Computed values

With HSE06, we obtain for near-interfacial V_O defect with one Se atom added, a-Al<sub>2</sub>O<sub>3</sub> on a-InGaZnO<sub>4</sub> (0.2 Å into the amorphous InGaZnO4 from interface 1) (remark: one site in one model; a lower structure may be missing; not checked against measurements) a binding energy (positive if bound) relative to a free Se atom (Fermi level at the CBM of amorphous InGaZnO4) of 1.92 eV.